Calculated properties

Ti3V3Al2C4 [P-3m1]
functional: PET-MAD-S 1.6 (machine-learned potential)
bulk modulus: 159 GPa

Sr$_2$AlO$_3$H [I4mm, tetragonal]
functional: SevenNet-0 (machine-learned potential)
formation energy: -2.4 eV per atom

Mn$_5$Pt [Cmmm, orthorhombic]
functional: PET-OMat-S (machine-learned potential)
lowest optical phonon at the zone centre (negative if imaginary): 55.27 cm⁻¹

CsSiH$_3$ [P2$_1$/m, monoclinic]
functional: DFT-PBEsol
mean electron effective mass: 0.87 electron masses

Ga$_4$NP$_2$Bi [Pmm2, orthorhombic]
functional: DFT-PBEsol
remark: without LO-TO splitting
highest zone-center phonon frequency: 421 cm⁻¹

Li$_2$H$_6$PtO$_6$ [P$\bar{3}$, trigonal], under biaxial strain of -0.75% in the (0001) plane
functional: B1WC
calculated smallest direct gap: 4.409 eV

K$_2$TeI$_4$ [I4/mmm, tetragonal]
functional: DFT (r2SCAN)
mean electron effective mass: 0.48 electron masses

CdSnZn$_2$Te$_4$ [C2/m, monoclinic]
functional: DFT (r2SCAN)
lattice constant a: 14.07 Å
lattice constant b: 4.217 Å
lattice constant c: 7.260 Å
density: 6.829 g/cm³
mean distance to the nearest neighbour: 2.916 Å
β of the conventional cell: 100.0 °

Zr$_4$PdPtSi$_4$ [C2/m, monoclinic]
functional: BEEF-vdW
calculated band gap: 0.0 eV

SrCa$_2$Ni$_3$Si$_6$ [C2/m, monoclinic]
functional: r2SCAN+rVV10
formation energy: -0.6 eV per atom

Ga3AlPAs3 [R3m], +2.4% biaxial strain in the (11-20) plane, other dimensions held
functional: hybrid DFT (HSE06)
mean distance to the nearest neighbour: 2.455 Å
shortest distance from Ga to its first shell of neighbours: 2.413 Å
longest distance from Ga to its first shell of neighbours: 2.513 Å

B11 TiAu [P4/nmm, tetragonal]
functional: DFT-PBEsol
transverse speed of sound in a polycrystal: 2.377 km/s
elastic Debye temperature: 311.6 K

NiCu2 [I4/mmm], on the lattice of PdCu2
functional: r2SCAN+rVV10
density of states within about 0.2 eV of the Fermi level: 0.526 states/eV per atom
mean Fermi velocity: 4.608 10⁵ m/s

InB$_4$P$_5$ [Imm2, orthorhombic]
functional: OFR2
formation energy: -0.2 eV per atom

KLiBe$_2$Bi$_2$ [P$\bar{3}$m1, trigonal]
functional: hybrid DFT (HSE06)
calculated smallest direct gap: 0.973 eV

Mg2Cd3ZnTe6 [C222]
functional: DFT (r2SCAN)
hole mass (harmonic mean over directions): 0.319 m_e